Calculations on Sr on Si's site in 4H-SiC (P63mc) (4H polytype, quasi-cubic (k) Si site, charge -2, no free-carrier scattering, 1e20 defects/cm³, 300 K, relaxation-time approximation) with r2SCAN + T-matrix and Boltzmann transport (remark: this method missed its lab check on dopants that give free carriers; the defect's scattering is probably a little low; may not be converged in the phonon mesh) yield a phonon frequency (below which 50% of the heat is carried) of 2.6 THz and a phonon mean free path (below which 50% of the heat is carried) of 250 nm. Calculations on Gd on Mg's site in MgO (Fm-3m) (charge +1, no free-carrier scattering, 1e20 defects/cm³, 300 K, relaxation-time approximation) with PBEsol (partly with r2SCAN force constants) + T-matrix and Boltzmann transport (remark: the same calculation in r2SCAN missed its lab check on dopants that give free carriers; the defect's scattering is probably a little low) yield a phonon frequency (below which 50% of the heat is carried) of 6.6 THz and a phonon mean free path (below which 50% of the heat is carried) of 20 nm. With r2SCAN + T-matrix and Boltzmann transport, we obtain for chlorine at an interstitial site in cubic diamond (C) (-1 charge state, 1 × 10²⁰ defects per cm³, at 300 K within the relaxation time approximation, excluding scattering by free carriers) (remark: this method missed its lab check on dopants that give free carriers) a phonon frequency (below which 50% of the heat is carried) of 4.8 THz and a phonon mean free path (below which 50% of the heat is carried) of 2000 nm. Calculations on phosphorus at the oxygen position in α-Al2O3 (charge state q = 0, spin S = 1/2, defect density 1×10²⁰ cm⁻³, relaxation time approximation at 300 K) with PBEsol (partly with r2SCAN force constants) + T-matrix and Boltzmann transport (remark: the same calculation in r2SCAN missed its lab check; leaves out scattering by the defect's spin or reorientation) yield a phonon frequency (below which 50% of the heat is carried) of 3.8 THz and a phonon mean free path (below which 50% of the heat is carried) of 51 nm. Calculations on Zn on Al's site in wurtzite AlN (P63mc) (charge -1, no free-carrier scattering, 1e20 defects/cm³, 300 K, relaxation-time approximation) with PBEsol (partly with r2SCAN force constants) + T-matrix and Boltzmann transport (remark: the same calculation in r2SCAN missed its lab check on dopants that give free carriers; the defect's scattering is probably a little low) yield a phonon frequency (below which 50% of the heat is carried) of 3.3 THz and a phonon mean free path (below which 50% of the heat is carried) of 330 nm. Calculations on phosphorus at the zinc position in ZnInGaO4 (R3m) (single-mode RTA at T = 300 K, ordered approximant, net defect charge +3 e, 1×10²⁶ defects/m³, e-ph scattering omitted) with r2SCAN + T-matrix and Boltzmann transport (remark: this method missed its lab check on dopants that give free carriers; the defect's scattering is probably a little low; the real, disordered material conducts heat much less well) yield a phonon frequency (below which 50% of the heat is carried) of 1.3 THz and a phonon mean free path (below which 50% of the heat is carried) of 310 nm.